Task: estimate the PBEsol result for a S dopant on an O site (S_O) (site 3 of 4) in orthorhombic Y3BiO7 in Cmcm, No. 63 (1 in 28).
Answer: calculated energy of the lowest unoccupied state relative to the highest occupied state 1.165 eV

Task: estimate the HSE12s result for a 2D sheet of trigonal Mg2Al2Se5 in P-3m1, No. 164 (1 layer).
Answer: CBM depth below vacuum 3.11 eV

Task: estimate the HSE06 result for tetragonal Ni6SnSe2 in I4mm, No. 107.
Answer: calculated band-gap energy 0.00 eV

Q: What does HSE06 give for a Li dopant on a Cu site (Li_Cu) in orthorhombic Rh4CuAl3 in Pmmm, No. 47 (1 in 4)?
A: The energy of substitution is -0.65 eV.

Q: What does r2SCAN give for the (001) surface of tetragonal La2IrRhB2N2 in P-4m2, No. 115 (22.5 Å film)?
A: The work function is 1.83 eV.

Q: What does r2SCAN+SOC give for monoclinic Y3Sc3P2As3Sb in Cm, No. 8 (remark: doubtful: it includes the strain energy of another functional's geometry)?
A: The E_mix (ref. Sc6P2As3Sb and Y6P2As3Sb, both C2/m) is 29.21 meV per atom.

Q: What does PBEsol give for monoclinic Sn2SiTe2SeS in Cm, No. 8 (remark: doubtful: the cell and its end members may not have kept one structure)?
A: The E_mix (ref. Sn2SiSe3S and Sn2SiTe3S, both Cm) is 23.7 meV per atom.

Task: estimate the PBEsol result for a Cd dopant on an Au site (Cd_Au) in tetragonal BaCa2Au2 in I4/mmm, No. 139 (1 in 10).
Answer: mean density of states in a window of roughly ±0.4 eV centred on EF 0.813 states/eV per atom

Q: What does HSE06 give for a Re dopant on a Mo site (Re_Mo) (next to 8 W) in orthorhombic TaW3Mo4 in Pmmm, No. 47 (1 in 16)?
A: The mean density of states in a window of roughly ±0.4 eV centred on EF is 0.358 states/eV per atom.

Task: estimate the rVV10 result for monoclinic PdSnSe4 in P2/m, No. 10.
Answer: atomic volume 23.6 Å3/atom

Task: estimate the r2SCAN result for a neutral Sn vacancy (V_Sn) in a sheet of Sn2PtS6 (27-atom cell).
Answer: calculated largest energy gap near the Fermi level 1.045 eV and calculated energy of the lowest unoccupied state relative to the highest occupied state 1.045 eV

Q: What does r2SCAN+SOC give for the (100) surface of orthorhombic TaNb2Ru5 in Pbam, No. 55 (8.1 Å film) (remark: doubtful: it includes the strain energy of another functional's geometry)?
A: The surface energy γ is 2.99 J/m2.

Task: estimate the r2SCAN result for the (110) surface of TiNb2C2 in C2/c (17.8 Å film).
Answer: work function 3.55 eV

Task: estimate the HSE06 result for monoclinic Zr5NbB3C2 in C2/m, No. 12.
Answer: calculated band-gap energy 0.00 eV

Task: estimate the PBEsol result for the (110) surface of cubic MgHfNiCu in F-43m, No. 216 (6.6 Å film).
Answer: work function 3.98 eV

Q: What does BEEF-vdW give for a Hf dopant on a Zr site (Hf_Zr) in hexagonal ZrNbN2 in P63mc, No. 186 (25% Hf)?
A: The mean density of states in a window of roughly ±0.4 eV centred on EF is 0.380 states/eV per atom.